crystal & symmetry & case & method & remark & result \\
\hline
wurtzite GaN & P63mc & Au on Ga's site, charge +1, spin 3/2, about C3v symmetry & r2SCAN on HSE06 geometries & - & total spin population on the Au atoms 0.79 electrons; total spin population on the Ga atoms 0.02 electrons; total spin population on the N atoms 2.19 electrons \\
clean p(2×2)-reconstructed Si(100) surface with asymmetric dimers & - & gain peak (mostly the rock of CH3 bonded to N; the lower in wavenumber of 2 such) in the infrared difference spectrum (after less before, reacting groups only, field normal to the surface, 20 cm-1 line width) of the step HfCp(NMe2)3 → Hf(C5H5)(NMe2)2* + NMe2*, 1.2 nm² supercell & r2SCAN+rVV10 & the product may have lower forms & harmonic vibrational wavenumber ν̃ 1063 cm^-1 \\
ruthenium (Ru) & P6$_3$/mmc, No. 194 & (0001) cleavage with Pt replacing Ru atoms at the fracture plane, 3.95 Pt atoms/nm² (1 per 4 primitive surface cells), charge-neutral supercell, cleaved between atomic layers 2.13 Å apart & PBEsol on rescaled r2SCAN geometries & not checked against measurements & change in rigid work of separation per Pt atom relative to the pure crystal -0.86 eV; σ$_{max}$ of the rigid traction–separation curve (estimated at the r²SCAN peak position) 39.9 GPa; relative change in maximum cleavage stress with respect to the pristine crystal, estimated at the separation where the r²SCAN traction peaks -5.2 % \\
[Ca(C$_2$O$_4$)(OH)(H$_2$O)$_5$]⁻ in aqueous solution & - & pentagonal bipyramidal, singlet, ligand bound by 1 carboxyl O; ligand, in any protonation state: oxalate & ωB97M-V/SMD//B3LYP-D4 with 12 explicit outer waters & - & net IAO charge on the outer-sphere waters -0.29 e \\